DFT results

Within PBEsol on HSE06+D3(BJ) geometries, the model's 32 S atoms bonded to three Mo in the monolayer MoS2 in a stack of a-SiO2 on monolayer MoS2 (remark: atoms' shifts narrowly missed their lab check; one small model of the interface) is found to have a mean initial-state S 2p binding-energy shift (relative to the mean line inside the monolayer MoS2) of 0.00 eV, a lowest initial-state S 2p binding-energy shift (relative to the mean line inside the monolayer MoS2) of -0.05 eV and a highest initial-state S 2p binding-energy shift (relative to the mean line inside the monolayer MoS2) of 0.12 eV.